Calculated properties

Crystal & Space group & Case & Functional & Remark & Result \\
\hline
monoclinic gallium oxide & - & Li–N defect pair (Li$_{\mathrm{i}}$–N$_{\mathrm{O}}$), charge +1, spin 1/2, on the O site with 3 Ga at a mean 1.87 Å, about C1 symmetry, nucleus: Li with 4 O at 1.74 to 2.22 Å and 2 Ga at 2.30 to 2.36 Å, part of the defect, 4.63 Å from the atom with the most spin & r²SCAN on HSE06 geometries & - & isotropic hyperfine constant a(⁷Li) 0.31 MHz; anisotropic ⁷Li hyperfine constant b (A∥ = a + 2b) 0.32 MHz; nuclear quadrupole coupling constant of lithium-7 -0.41 MHz; N↑ − N↓ in the atom's Voronoi cell 0.000 electrons \\
amorphous mixed oxide of indium, gallium and zinc in the atomic proportions 5:1:3 & - & Zn atom (bonded to 3 O; to 4 O without the defect; 1.90 Å from the defect) at an O vacancy with one H 3.8 Å away (charge -1; as H on metal; the missing O was bonded to 1 Ga and 2 Zn; the metals nearest to the vacant site are In at 1.6 Å, In at 1.8 Å, Zn at 1.9 Å, Zn at 3.5 Å and In at 3.6 Å) & r2SCAN meta-GGA & such values missed their lab check; a learned potential made the glass; it may ionize in a larger cell; metals trap two of the electrons, and in HSE06 such forms are almost never as stable as charge +1 & electric quadrupole interaction constant C_Q(⁶⁷Zn) 43.0 MHz; EFG asymmetry parameter η 0.57 \\
the gas-phase dissociative ionization e⁻ + Sc(tBu)Cl2 → ScCl2 + tBu⁺ + 2 e⁻ & - & - & B2GP-PLYP-D3(BJ)//ωB97X-D3(BJ) & not checked against measurements & 0 K thermochemical limit for the reaction 9.51 eV \\
HfZrO$_{4}$ (HZO) & Pc & Sr–N defect pair (Sr$_{\mathrm{Hf}}$–N$_{\mathrm{O}}$), C1-symmetry defect of charge +1 at a 3-fold coordinated oxygen site, polar orthorhombic structure with alternating (001) layers of hafnium and zirconium & RPBE at r²SCAN's lattice & - & average distance between the defect N atom and 2 neighboring O atoms 1.475 Å \\
interstitial Sn in a-C:H (36 at.% H) & - & E$_{F}$ = (E$_{VBM}$ + E$_{CBM}$)/2 & r²SCAN+rVV10 on r²SCAN geometries & not checked against measurements; the glass is a bond-switching model; no lower charge was tried & minimum-energy charge state q 0.00 e \\
clean W(110) & - & ordered monolayer of the thiol C18H38S (R-SH → RS* + ½ H2, R = octadecyl), 2-molecule cell, 4.04 molecules/nm² & BEEF-vdW on rev-vdW-DF2 geometries & not checked against measurements & SAM formation energy per molecule vs the unfunctionalized surface and gas-phase precursor (negative if exothermic) -3.25 eV; work function of the unfunctionalized surface 5.07 eV \\
beta-silicon nitride & - & Si–Mg defect pair (Si$_{\mathrm{N}}$–Mg$_{\mathrm{Si}}$), charge -1, on the N site with 3 Si at 1.73 Å, atom: Mg with 4 N at 1.92 to 2.50 Å and 1 Si at 2.50 Å, part of the defect & HSE06 ΔSCF on r²SCAN geometries & such values missed their lab check, which had only other elements; the frozen core may make Mg's shifts 10 to 20% too large & Mg 2p BE shift referenced to the magnesium-on-silicon defect with charge -2 1.19 eV \\
Ti-doped α-Ga$_{2}$O$_{3}$ (R-3c) with 6.25% of the Ga sites substituted (2.6×10²¹ cm⁻³) & - & periodic charge-neutral dopants, lattice of the undoped crystal from r2SCAN, site point group 1, no spin-orbit coupling & r2SCAN meta-GGA & not checked against measurements; another form is close in energy, and other methods may prefer it & root-mean-square matrix element for electron scattering by dopants, multiplied by the cell volume, at wavevector transfer 0.86 Å⁻¹ and 1.91 eV from the band edge 24 eV Å³ \\
clean Ni(111) & - & surface Ni atom (bonded to 9 Ni, and to Mo of the adsorbate; level with the adsorbate-free surface's top heavy atom) beside the adsorbed product of the step MoO2Cl2 → MoO2Cl* + Cl*, coverage 1.20 × 10¹⁴ cm⁻² & RPBE ΔSCF on r²SCAN+rVV10 geometries & its lab check passed, but had no case like this; its calibration, in a metal, may not carry over; the product may have lower forms; about the mean of a spin-split line & Ni 2p3/2 core-level binding energy relative to E$_{F}$ (calibrated against one experimental peak) 852.52 eV \\
amorphous mixed oxide of indium, gallium and zinc in the atomic proportions 1:3:6 & - & O atom (bonded to 1 In and 3 Zn; 2.79 Å from the defect) at an O vacancy with one H 4.0 Å away (charge -1; as H on metal; the missing O was bonded to 2 Ga and 2 Zn; the metals nearest to the vacant site are Ga at 1.3 Å, Zn at 1.8 Å, Zn at 2.0 Å, Zn at 3.1 Å and Ga at 3.6 Å) & LAK on r²SCAN geometries & such values missed their lab check; a learned potential made the glass; metals trap two of the electrons, and in HSE06 such forms are almost never as stable as charge +1; includes a lasting rearrangement of the glass & nuclear quadrupole coupling constant C_Q of ¹⁷O 3.50 MHz \\
W substituting for Ru at the coincidence interface of RuAl(110) with Si-terminated 3C-SiC(111) & - & one solute per 1.64 nm² of interface, lattice-matched at 13:20 surface cells with a 16.1° twist, mismatch strain of 0.8% and -1.3% taken up by SiC & RPBE & the same calculation in r2SCAN missed its lab check; an idealized interface, with no sites tried inside the SiC & change in Griffith work of interfacial separation per solute atom (Rice-Wang, negative if embrittling), solute on the RuAl fracture surface -0.71 eV \\
Ge segregant at the Σ11 (113)[1$\bar{1}$0] STGB in fcc Ir & - & one impurity atom per 0.86 nm² & DFT (PBEsol) & the same calculation in r2SCAN missed its lab check & ΔE$_{seg}$ for the most stable segregation site, bulk Ir substitutional reference (negative = attractive) -0.58 eV \\